[MACE-MPA-0 (machine-learned potential)] Ag5 Co2 Pd2 Sn3 (space group P3m1, #156): average volume per atom = 17.4 Å³/atom